Within PBEsol, Ba3HfZr2O9 (Cmm2, orthorhombic) (in the Ba3HfTi2O9 lattice) (remark: doubtful) is found to have a direction-averaged hole mass mh (harmonic mean) of 1.156 mₑ.

cubic perovskite CaTiO3 was studied in PBE (remark: doubtful), where its direction-averaged hole mass mh (harmonic mean) equals 1.175 mₑ.

Within vdW-DF-cx, SnMgS2 (P4mm) is found to have a direction-averaged hole mass mh (harmonic mean) of 0.269 mₑ.

Within PBEsol, Cs2Pb2F3Br3 (Pmm2, orthorhombic) is found to have a direction-averaged hole mass mh (harmonic mean) of 0.885 mₑ.

Mg2ZnO3 (P-3m1) (+1.6% uniaxial strain along [0001]) was studied in r²SCAN+D4, where its direction-averaged hole mass mh (harmonic mean) equals 1.098 mₑ, its E(ε) − E(0) equals 2.403 meV/atom and its uniaxial tensile stress (negative in compression) equals 5.161 GPa.

Within PBEsol, Cs3ZnCl5 (I4/mcm, tetragonal) (remark: doubtful) is found to have a direction-averaged hole mass mh (harmonic mean) of 2.132 mₑ.

CdSnGe2O7 (C2, monoclinic) (+2% axial strain in the [100] direction) was studied in r2SCAN, where its direction-averaged hole mass mh (harmonic mean) equals 2.457 mₑ, its E(ε) − E(0) equals 2.168 meV/atom and its uniaxial tensile stress (negative in compression) equals 2.848 GPa.

HfZr2SiO8 (Pmm2) (on the lattice of HfZr2TiO8) was studied in PBE (remark: doubtful), where its direction-averaged hole mass mh (harmonic mean) equals 2.550 mₑ.

Within LDA, MgZnO2 (P-3m1, trigonal) (+2.4% axial strain in the [11-20] direction) is found to have a direction-averaged hole mass mh (harmonic mean) of 1.205 mₑ.

W4S7Se (Pm) (+1% uniaxial strain along [010], other dimensions held) was studied in GFN1-xTB (tight binding), where its direction-averaged hole mass mh (harmonic mean) equals 0.664 mₑ, its E(ε) − E(0) equals 1.059 meV/atom and its uniaxial tensile stress (negative in compression) equals 1.936 GPa.

Within LDA, tetragonal PbTiO3 (P4mm, tetragonal) is found to have a direction-averaged hole mass mh (harmonic mean) of 0.434 mₑ.

Within r2SCAN, ferroelectric LiTaO3 (remark: doubtful) is found to have a direction-averaged hole mass mh (harmonic mean) of 1.863 mₑ.

LiAgAu2Cl8 (P-1) was studied in PBE+D3(BJ), where its direction-averaged hole mass mh (harmonic mean) equals 2.593 mₑ.

ZrSiO4 (P4/nbm, tetragonal) (+4.5% shear deformation between [100] and [001]) was studied in r2SCAN (remark: doubtful), where its direction-averaged hole mass mh (harmonic mean) equals 1.970 mₑ.

Within r²SCAN+D3(BJ), W2SSe3 (C2/m, monoclinic) (+4.5% shear deformation between [010] and [100]) is found to have a direction-averaged hole mass mh (harmonic mean) of 0.797 mₑ, an E(ε) − E(0) of 2.304 meV/atom and a tangential stress of 0.767 GPa.

Al3Sb2As (P3m1, trigonal) was studied in WC, where its direction-averaged hole mass mh (harmonic mean) equals 0.178 mₑ.